DFT results

DFT (PBE) gives Sr<sub>2</sub>ZrTiO<sub>6</sub> (P4/mmm) (remark: doubtful: it includes the strain energy of another functional's geometry) an enthalpy of formation of -3.39 eV/atom.

DFT (PBE) gives SrCu<sub>2</sub>Sb<sub>2</sub> (P-3m1) an enthalpy of formation of -0.31 eV/atom.

DFT (PBE) gives a 2D sheet of Ta<sub>2</sub>Te<sub>3</sub>Se an enthalpy of formation of -0.43 eV/atom.

TPSS gives Ge3SiO8 (C2/m) (remark: doubtful: it includes the strain energy of another functional's geometry) an enthalpy of formation of -1.98 eV/atom.

PET-OMat-S (machine-learned potential) gives PbBeS<sub>2</sub> (I4/mcm) an enthalpy of formation of -0.57 eV/atom.

vdW-DF predicts that AuGaNCl (R3m) has an enthalpy of formation of -0.06 eV/atom.

PET-OMAD-S+D3(BJ) (machine-learned potential) predicts that hexagonal K<sub>3</sub>Bi (P6<sub>3</sub>/mmc) has an enthalpy of formation of -0.41 eV/atom. In the lab, K3Bi (P63/mmc) shows a formation enthalpy of -54.1 kcal/mol, or -0.587 eV/atom (Na3Bi type, 298 K).

r2SCAN meta-GGA predicts that YPbPTe (P4/mmm) (remark: doubtful: it includes the strain energy of another functional's geometry) has an enthalpy of formation of -0.92 eV/atom.

DFT (PBE) predicts that Mg<sub>2</sub>CdZnO<sub>4</sub> (P3m1) (P3m1 order with 30% unlike pairs) has an enthalpy of formation of -1.88 eV/atom.

DFT-LDA gives Sn<sub>4</sub>S<sub>3</sub>Se<sub>4</sub>Te (P3m1) (remark: doubtful: it includes the strain energy of another functional's geometry) an enthalpy of formation of -0.34 eV/atom.

DFT (PBEsol) gives TaScS<sub>2</sub> (P-6m2) an enthalpy of formation of -1.12 eV/atom.

PET-OMat-S (machine-learned potential) gives GaB<sub>3</sub>N<sub>2</sub>As<sub>2</sub> (P3m1) (remark: doubtful: it includes the strain energy of another functional's geometry) an enthalpy of formation of 0.48 eV/atom.

PBEsol+D3(BJ) predicts that Na<sub>2</sub>ClBr (R-3m) has an enthalpy of formation of -1.89 eV/atom.

r2SCAN meta-GGA gives Cd<sub>3</sub>SeTe<sub>2</sub> (C2/m) an enthalpy of formation of -0.46 eV/atom.

DFT (PBE) predicts that AuZn<sub>3</sub> (Pm-3m) has an enthalpy of formation of -0.11 eV/atom. As measured, AuZn3 (Pm-3n) has a formation enthalpy of -93.8 kJ/mol (298 K).

r2SCAN meta-GGA predicts that wurtzite SiGe (P63mc) has an enthalpy of formation of 0.03 eV/atom.

DFT (PBE) gives SiWO<sub>5</sub> (I4mm) (remark: doubtful: it includes the strain energy of another functional's geometry) an enthalpy of formation of -2.14 eV/atom.

SCAN predicts that CdMgAuSn (F-43m) has an enthalpy of formation of -0.11 eV/atom.

MACE-MPA-0 (machine-learned potential) predicts that InGaS<sub>2</sub> (I222) has an enthalpy of formation of -0.45 eV/atom.

DFT (PBE) predicts that PtPdCo2Ge4 (Pm) has an enthalpy of formation of -0.31 eV/atom.

WC predicts that Ni<sub>2</sub>InSb (Immm) (remark: doubtful: it includes the strain energy of another functional's geometry) has an enthalpy of formation of 0.04 eV/atom.

DFT (PBEsol) predicts that L12 TiNi3 (Pm-3m) has an enthalpy of formation of -0.50 eV/atom. Experiment gives TiNi3 (P63/mmc) a formation enthalpy of -0.36317 eV/atom (298 K).

optB88-vdW gives HfZrTi<sub>2</sub>S<sub>8</sub> (P3m1) an enthalpy of formation of -1.69 eV/atom.

PET-OMat-S (machine-learned potential) gives HfZrTiS6 (P3m1, No. 156) (remark: doubtful: it includes the strain energy of another functional's geometry) an enthalpy of formation of -1.44 eV/atom.

vdW-DF-cx gives BeZn<sub>4</sub>Se<sub>5</sub> (I-4m2) (remark: doubtful: it includes the strain energy of another functional's geometry) an enthalpy of formation of -0.67 eV/atom.

PET-OMat-S (machine-learned potential) predicts that GeGa<sub>2</sub>S<sub>4</sub> (I-4m2) has an enthalpy of formation of -0.32 eV/atom.

r2SCAN+rVV10 predicts that tetragonal PbSnF<sub>4</sub> has an enthalpy of formation of -2.53 eV/atom.

PET-OMAD-S (machine-learned potential) gives defect chalcopyrite ZnGa2Se4 (I-4) an enthalpy of formation of -0.62 eV/atom.

DFT (PBE) gives Na2Bi2S3Se (Imm2) an enthalpy of formation of -0.71 eV/atom.

SevenNet-l3i5 (machine-learned potential) predicts that W4SeTe7 (P3m1) (remark: doubtful: it includes the strain energy of another functional's geometry) has an enthalpy of formation of -0.15 eV/atom.

DFT (PBEsol) predicts that Sr<sub>2</sub>HfTiO<sub>6</sub> (Pmm2) (remark: doubtful: it includes the strain energy of another functional's geometry) has an enthalpy of formation of -3.28 eV/atom.

PET-OMat-S (machine-learned potential) predicts that AuMnS<sub>2</sub> (R-3m) has an enthalpy of formation of -0.43 eV/atom.